Simulation summary

We ran r2SCAN with spin–orbit coupling on p-type carriers in stannite-type Cu2MgSnSe4 (remark: The undoped crystal's own electrons and holes change the coefficient by 10 μV/K or more up to 10¹⁸ per cm³ at 300 K, up to 10¹⁹ at 600 K and up to 10²⁰ at 900 K, and the second set's often at heavier doping and lower temperature too. Those values, of which some even have their sign reversed, hang on the gap, and on giving electrons and holes the same relaxation time. r2SCAN usually makes a gap too narrow. HSE06 gives these bands a gap of 0.91 eV) and found that its thermoelectric power (TEP) at room temperature with doping of 1e+18 per cubic centimetre is 453 uV/K, its thermoelectric power (TEP) at room temperature with doping of 1e+19 per cubic centimetre is 354 uV/K, its thermoelectric power (TEP) at room temperature with doping of 1e+20 per cubic centimetre is 184 uV/K and its thermoelectric power (TEP) at room temperature with doping of 1e+21 per cubic centimetre is 73 uV/K.